crystal & symmetry & functional & result \\
\hline
Ti6MnCu & I4/mmm & r2SCAN & volume scaling exponent of the magnetic moment 13.3; incompressibility K 116 GPa \\
Ag6SiO4(SeO4) & I41/amd & r2SCAN & stiffness coefficient c11 103 GPa; stiffness coefficient c12 68.4 GPa; stiffness coefficient c13 71.8 GPa; stiffness coefficient c33 119 GPa; stiffness coefficient c44 30.7 GPa; stiffness coefficient c66 26.5 GPa \\
Sr2PdCuAl4 & Amm2 & r2SCAN & average volume of strontium atoms by Bader partitioning 20.7 Å3; average volume of palladium atoms by Bader partitioning 33.8 Å3; average volume of copper atoms by Bader partitioning 27.2 Å3; average volume of aluminum atoms by Bader partitioning 18.6 Å3 \\
Cs2Cu3SnF12 & R-3m & r2SCAN & band gap pressure coefficient -7.5 meV/GPa; computed change in band gap per unit volumetric strain 0.29 eV; computed volume deformation potential of the minimum direct band gap 0.22 eV; volume scaling exponent of the magnetic moment -0.04; incompressibility K 38.7 GPa \\
FrBi2F7 & Cmmm & r2SCAN & francium electric field gradient (V_zz) 18.4 ×10²¹ V/m²; EFG asymmetry (Fr) 0.94; bismuth electric field gradient (V_zz) 8.87 ×10²¹ V/m²; EFG asymmetry (Bi) 0.37; Bi quadrupolar coupling constant C_Q (absolute value) 90.5 MHz; highest pure quadrupole resonance frequency of bismuth 14.9 MHz \\
Ti4MnFe & P4/mmm & r2SCAN & orbital-resolved DOS at E_F for Ti 3d (eV⁻¹ per Ti atom) 0.44; orbital-resolved DOS at E_F for Mn 3d (eV⁻¹ per Mn atom) 0.21; orbital-resolved DOS at E_F for Fe 3d (eV⁻¹ per Fe atom) 0.27 \\
Lu3Tl5 & Cmcm & r2SCAN & unscreened free-electron (Drude) plasma energy 3.82 eV; unscreened plasma energy (minimum over polarisation directions) 3.66 eV; lowest plasmon excitation energy 11.34 eV; plasmonic figure of merit −ε′/ε″ at 633 nm 0.46; absorptance averaged over the solar spectrum in the opaque limit 33 %; light transmittance τ_v of a 10 nm layer 21 % \\
FeH3 & Pm-3m & r2SCAN+SOC & magnetic anisotropy constant K 2.53 MJ/m³; MAE 0.30 meV per magnetic atom \\
LiLa2CuO2Te2 & P-4m2 & HSE06 & computed band-gap energy 2.68 eV \\
Pb3GeSe4 & R3m & r2SCAN shifted to the HSE06 gap+SOC & refractive index extrapolated to infinite wavelength 4.41; clamped-ion dielectric permittivity ε(∞) 19.4; n(589 nm) 4.72; double refraction at long wavelengths 0.340; birefringence Δn at 589 nm 0.242; direct absorption onset at α = 1 μm⁻¹ 0.51 eV \\
Pd(NO3)2·2H2O & P21/c & r2SCAN+rVV10 & stiffness coefficient c44 16.3 GPa; stiffness coefficient c55 13.3 GPa; stiffness coefficient c66 14.4 GPa; stiffness coefficient c15 9.0 GPa; stiffness coefficient c25 -3.1 GPa; stiffness coefficient c35 15.6 GPa \\
SrPdSn2Si & I4mm & r2SCAN & DOS(E_F) (with SOC) 0.30 per eV per atom \\